Calculations on an O atom (bonded to 3 In at 2.03 to 2.12 Å) in amorphous In-Ga-Zn oxide (In:Ga:Zn = 3:2:1) (defect-free, quenched sample 1) with DFT (r2SCAN) (remark: such values missed their lab check; a learned potential made the glass; the sign means little, as η is near 1) yield a quadrupole coupling C_Q of ¹⁷O of 4.94 MHz and a field-gradient asymmetry η of 0.91.

With scalar-relativistic r²SCAN, we obtain for the Be–Ga pair (neutral atoms, isolated) (projectile: Ga, target: Be at rest, energy: lab frame, scattering: classical, potential: repulsive part, state: lowest found) (remark: not checked against measurements) a nuclear stopping cross section (at 874 eV) of 330 eV Å², a nuclear stopping cross section (at 2621 eV) of 520 eV Å², a nuclear stopping cross section (at 8737 eV) of 726 eV Å² and a nuclear stopping cross section (at 26210 eV) of 850 eV Å².

Calculations on GaN in P63mc (wurtzite structure, in biaxial tension in (11-20), equal strains in the plane, free along its normal) with DFT (PBEsol) (remark: past the first instability in r2SCAN) yield a mean in-plane true stress (at 14% biaxial strain) of 33.0 GPa, a mean in-plane true stress (at 16% biaxial strain) of 33.4 GPa, a mean in-plane true stress (at 18% biaxial strain) of 32.7 GPa and a mean in-plane true stress (at 20% biaxial strain) of 20.1 GPa.

Calculations on Si substituting for Mo at the coincidence interface of tetragonal MoSi2(110) with bcc Ta(110) (substituting on the most open Mo site, one antisite atom per 1.06 nm², matched at 3:7 surface cells, rotated by 24.7°, Ta strained by 1.4% and -3.1%) with DFT (r2SCAN) (remark: not checked against measurements; an idealized interface, with no sites tried inside the Ta) yield a segregation energy from a substitutional site in bulk MoSi2 (negative if bound) of -3.25 eV.

With rev-vdW-DF2, we obtain for CFO_ads on ruthenium (0001) (remark: some starts fell apart, so it may be short-lived) a shortest bond from adsorbate O to surface Ru of 2.18 Å, a shortest bond from adsorbate C to surface Ru of 2.01 Å, a O-C bond length within the adsorbate of 1.25 Å and a C-F bond length within the adsorbate of 1.35 Å.

Calculations on CFCOH adsorbed on Cu(111) with detailed balance with unit sticking on optB88-vdW//rev-vdW-DF2 (remark: the same calculation in rev-vdW-DF2 missed its lab check on binding energies) yield a log10 of the desorption rate constant in s⁻¹ (200 °C) of -9.2, a log10 of the desorption rate constant in s⁻¹ (300 °C) of -4.5 and a log10 of the desorption rate constant in s⁻¹ (400 °C) of -1.2.

With r²SCAN-D4/SMD//B3LYP-D4 with no outer waters, we obtain for the formation of trigonal bipyramidal [TiCl(OH)$_{3}$(H$_{2}$O)] (singlet) from distorted octahedral [TiCl(OH)$_{3}$(H$_{2}$O)$_{2}$] (singlet) in water (balancing H2O in the liquid state) (remark: not checked against measurements) a standard Gibbs energy change at 25 °C of 4.9 kJ/mol.

With ωB97M-V//ωB97X-D3(BJ), we obtain for the gas-phase dissociation GaMe2(nBu)⁻ → GaMe2 + nBu⁻ (remark: not checked against measurements; the ion is at best metastable) a dissociation energy at 0 K of 2.97 eV.

Calculations on NH$_{2}$⁻ formation from gaseous SeBr(NH$_{2}$) by electron-induced ion-pair dissociation, leaving SeBr⁺ with r²SCAN-D4//ωB97X-D3(BJ) (remark: not checked against measurements) yield a thermochemical threshold energy at 0 K of 10.90 eV.

Calculations on polar o-phase (Pca21) HfO$_{2}$ containing uncompensated O vacancies at a site concentration of 1.56% ((111) film at +2% biaxial strain, Hf32O63 cell, uniform polarization reversal with the polar and spacer layers swapping roles) with r²SCAN+rVV10 (remark: this method missed its lab check; another path to the same state is lower; real films switch at far lower fields) yield an intrinsic coercive field from the path's steepest slope (forward) of 15.2 MV/cm and an intrinsic coercive field from the path's steepest slope (backward) of 14.3 MV/cm.

With r²SCAN+rVV10//rev-vdW-DF2, we obtain for the surface reaction MoO$_{2}$(C$_{2}$H$_{5}$)Br* + H* ⟶ MoO$_{2}$Br* + C$_{2}$H$_{6}$* on the Mo(110) slab (remark: this method puts whole depositions too far uphill) a reaction energy (each species adsorbed separately) of 0.67 eV.

Calculations on the oxygen atom adsorbed on the (111) surface of iridium (1.7 × 10¹⁴ O atoms/cm², lowest-energy position) with r²SCAN+rVV10 on rescaled rev-vdW-DF2 geometries (remark: the same calculation in rev-vdW-DF2 missed its lab check on pure metals) yield an adsorption energy (O taken from gaseous H2O minus H2, negative if exothermic) of 0.47 eV.

With RPBE//rev-vdW-DF2, we obtain for the reaction B2* → 2 B* on Rh(211) (remark: not checked against measurements) a reaction energy (each species adsorbed separately) of -1.09 eV.

Calculations on the polar Pca2₁ phase of Hf$_{0.5}$Zr$_{0.5}$O$_{2}$ with 6.25 cat.% Al and compensating vacancies on 1.56% of O sites (biaxially strained (-2%) (001) film, single Hf$_{15}$Zr$_{15}$Al$_{2}$O$_{63}$ SQS, coherent polarization reversal, O-crossing path through Pbcm (cation planes traversed)) with HSE06 on r²SCAN+rVV10 geometries yield a computed band gap (at the transition state) of 4.88 eV.

Calculations on P42/nmc Hf$_{0.5}$Zr$_{0.5}$O$_{2}$ containing 3.12 cation% Al, 3.12 cation% Ga and compensating vacancies on 1.56% of O sites (fully relaxed Hf$_{15}$Zr$_{15}$AlGaO$_{63}$ supercell, one special quasi-random structure) with DFT (PBEsol) (remark: the same calculation in r2SCAN+rVV10 missed its lab check; the tetragonal cell has distorted in this method) yield an energy relative to the polar Pca21 phase of 10.3 meV per formula unit.

Calculations on gaseous AlBr3 (name: aluminium tribromide) with r²SCAN-D4//ωB97X-D3(BJ) (remark: not checked against measurements) yield a vertical electron affinity of 0.32 eV, an adiabatic electron affinity of 1.65 eV and an anion vertical detachment energy of 2.76 eV.

With DD-PBE0, we obtain for N_O in amorphous In-Ga oxide (In:Ga = 1:5) (O site, host d(O–Ga) = 1.91, 2.06, 2.07 Å and d(O–In) = 2.33 Å, E$_{F}$ = E$_{CBM}$, μ = ½E(N$_{2}$) and ½E(O$_{2}$)) (remark: a learned potential made the glass; not checked against measurements, and a related check on crystals missed; one site in one model) a formation energy (charge +1) of 6.86 eV and a formation energy (charge -1) of 2.58 eV.

Calculations on fcc Rh(111) under a thin melt-quenched SiOCH layer (layer of 55 atoms per nm², mean of 2 samples, 100 Å² surface cell) with r²SCAN + Boltzmann transport (remark: this method missed its lab check; a learned potential made the layer) yield a diffuseness 1 - p of electron scattering (share of drift momentum lost, 0 if specular) of 0.872 and an added resistivity times thickness per surface of a thick film of 4.52 μΩ cm nm.

With rev-vdW-DF2, we obtain for the reaction AlH(CH3)Cl* → Al(CH3)Cl* + H* on Al/Ir-terminated IrAl(110) (remark: this method puts whole depositions too far uphill; a bond is so stretched that an adsorbate may be little more than its pieces) a reaction energy (each species adsorbed separately) of 0.05 eV.

Calculations on monolayer BN on a polar monolayer of CuInP2Se6 (√7×√7 on 1×1 cells, rotated by 19°, the polar layer strained to fit, the polar layer's dipole towards BN, which lies on its side with the Cu) with rev-vdW-DF2 with spin-orbit coupling (remark: not checked against measurements) yield a valence band offset (BN's edge minus the polar layer's) of -0.432 eV and a valence band edge of BN relative to the vacuum below the polar layer of -6.492 eV.

With HSE06 + Boltzmann transport with a constant mean free path, we obtain for orthorhombic Pd$_{2}$Ga in #62 (at the r2SCAN equilibrium geometry, lattice constants ordered b < a < c) (remark: the same calculation in r2SCAN missed its lab check) an ordinary weak-field Hall coefficient at 295 K (negative if electron-like) (field along a) of 0.846 ×10⁻¹⁰ m³/C, an ordinary weak-field Hall coefficient at 295 K (negative if electron-like) (field along b) of 0.261 ×10⁻¹⁰ m³/C, an ordinary weak-field Hall coefficient at 295 K (negative if electron-like) (field along c) of 0.606 ×10⁻¹⁰ m³/C and an ordinary weak-field Hall coefficient at 295 K (negative if electron-like) (averaged over directions) of 0.571 ×10⁻¹⁰ m³/C.

With DFT (PBEsol), we obtain for a 4-atom ruthenium cluster supported on the bare (10-10) surface of wurtzite ZnO (adsorption only, no surface reaction) (remark: the same calculation in r2SCAN+rVV10 missed its lab check; its magnetic state differs between methods) an energy of the heaped or upright form less the flat-lying form of 0.39 eV.

With harmonic transition-state theory on RPBE//rev-vdW-DF2, we obtain for the surface reaction SiH$_{2}$CH$_{2}$CHCH$_{2}$* → SiHCH$_{2}$CHCH$_{2}$* + H* on the Si-terminated PtSi(011) surface (axes b < a < c) a log10 of the forward rate constant in s⁻¹ (200 °C) of 10.5, a log10 of the forward rate constant in s⁻¹ (300 °C) of 10.9, a log10 of the forward rate constant in s⁻¹ (400 °C) of 11.2 and a log10 of the backward rate constant in s⁻¹ (300 °C, per site at unit coverages) of 6.5.

Calculations on C replacing N ($\mathrm{C_{N}}$) in aluminium nitride (charge 0, spin 1/2, about Cs symmetry, nucleus: Al with 3 N at 1.87 to 1.89 Å and 1 C at 2.03 Å, 2.03 Å from the atom with the most spin) with hybrid DFT (HSE06) (remark: the isotropic part lacks core polarization) yield a principal ²⁷Al hyperfine value (smallest in size) of 34.7 MHz, a principal ²⁷Al hyperfine value (middle in size) of 35.4 MHz and a principal ²⁷Al hyperfine value (largest in size) of 87.8 MHz.

Calculations on the (30-32) twin boundary of TaN with the WC structure with r²SCAN + Landauer transport (remark: this method missed its lab check on pure metals' clean boundaries; a lower structure may exist; sensitive to the cell, as the crystal has few channels) yield a specific resistance of 120 fΩ m², a mean electron reflection probability of 79.6 % and a Landauer conductance per area of 0.006624 ×10¹⁵ S/m².

With r²SCAN+rVV10//rev-vdW-DF2, we obtain for the reaction chain-C6* → 2 CCC* on Si-terminated Mo3Si(110) (chain-C6: a chain of bare carbon atoms) (remark: the same calculation in rev-vdW-DF2 missed its lab check; a much lower path may exist) an activation barrier from the adsorbed reactant of 2.36 eV.

Calculations on H2 adsorbed on methylated amorphous SiO2 (a model of SiOCH), with 2.8 Si-CH3 and 1.4 OH per nm², carrying the product of O-H* + Ru(PhEt)(Et-chd) → O-Ru(PhEt)(Et-chd·H)* (1.45 nm² cell) with r²SCAN+rVV10 (remark: one patch of a glass that a learned potential made; the slab may have a lower form) yield a shortest distance from the molecule's H to the surface's H of 2.46 Å and a net Bader charge of the adsorbed molecule of 0.00 e.

Calculations on polar orthorhombic (Pca21) Hf0.5Zr0.5O2 with La on 6.25% of the cation sites, Y on 6.25% of the cation sites and compensating vacancies on 3.12% of the O sites (stress-free, one quasi-random Hf14Zr14La2Y2O62 cell, uniform polarization reversal through the tetragonal structure) with HSE06 on r²SCAN+rVV10 geometries (remark: not checked against measurements; the tetragonal structure is distorted; the reversed state isn't stable) yield a barrier to reach the tetragonal phase of 29.3 meV per formula unit.

With rev-vdW-DF2, we obtain for the reaction CoH(PF3)4* → Co(PF3)4* + H* on Si-terminated CoSi2(111) (remark: this method puts whole depositions too far uphill; the surface itself rearranges) a reaction energy (each species adsorbed separately) of 0.26 eV.

With scalar-relativistic PBE0, we obtain for the Cl–Y pair (neutral atoms, isolated) (lowest-energy electronic solution found, vs. two non-interacting atoms) (remark: not checked against measurements) an interaction energy (1.8 Å apart) of -0.084 eV, an interaction energy (2 Å apart) of -3.599 eV and an interaction energy (2.2 Å apart) of -4.941 eV.

With DFT (PBEsol), we obtain for tetragonal BaAu$_{2}$Sn$_{2}$ in #129 (relaxed using the r2SCAN functional) a mean Fermi velocity of 7.54 ×10⁵ m/s.

Calculations on Ru in an interstitial position ($\mathrm{Ru_{i}}$) in α-aluminum(III) oxide (energetically preferred configuration in each charge state) with DD-r²SCAN (remark: the supercell may bias an open shell's anisotropy; not checked against measurements) yield a lowest principal value of the elastic dipole (positive if it expands the crystal) (charge +3, Fermi level at the valence band top) of 15.6 eV, a middle principal value of the elastic dipole (positive if it expands the crystal) (charge +3, Fermi level at the valence band top) of 15.6 eV and a highest principal value of the elastic dipole (positive if it expands the crystal) (charge +3, Fermi level at the valence band top) of 62.1 eV.